lanthanum-doped wurtzite AlN (16.7% of cation sites), (0001) layer biaxially strained by -3%, one quasi-random Al$_{40}$La$_8$N$_{48}$ structure, one polar domain / PBEsol (remark: not checked against measurements) / piezoelectric constant e33: 0.90 C/m² / piezoelectric constant e31: -0.77 C/m² / piezoelectric constant e15: -0.82 C/m² / piezoelectric constant e31,f of a clamped film: -1.08 C/m²